Computed values

DD-PBE0 on HSE06 geometries predicts that Mn on Si's site in 4H-SiC (P63mc) (4H polytype, charge 0, spin 3/2, on the hexagonal site of Si, about C3v symmetry, nucleus: Si with 4 C at 1.88 to 1.89 Å, 3.09 Å from the atom with the most spin, mean of 6 alike) (remark: may be spin-contaminated) has a net unpaired spin inside the atomic Voronoi polyhedron of 0.010 electrons.
PBEsol on HSE06 geometries gives the B-C pair (B_Si–C_Si) in beta-silicon nitride (charge +1, spin 1, about Cs symmetry, nucleus: Si with 4 N at 1.70 to 1.81 Å, 1.81 Å from the atom with the most spin) a net unpaired spin inside the atomic Voronoi polyhedron of 0.012 electrons.
PBEsol on HSE06 geometries gives the H-O pair (H_i–O_i) in ferroelectric orthorhombic hafnium oxide (charge 0, spin 1/2, about C1 symmetry, nucleus: Hf with 8 O at 2.07 to 2.25 Å, 2.22 Å from the atom with the most spin) (remark: this charge is never the stable one; the electron may be partly the host's own) a net unpaired spin inside the atomic Voronoi polyhedron of -0.006 electrons.
DD-PBE0 on HSE06 geometries predicts that a Sb-vacancy complex (Sb_Si–V_Si) in silicon-I (charge 0, spin 1/2, about Cs symmetry, nucleus: Si with 4 Si at 2.34 to 2.38 Å, 5.92 Å from the atom with the most spin, mean of 2 alike) (remark: the ground state is unsure) has a net unpaired spin inside the atomic Voronoi polyhedron of 0.019 electrons.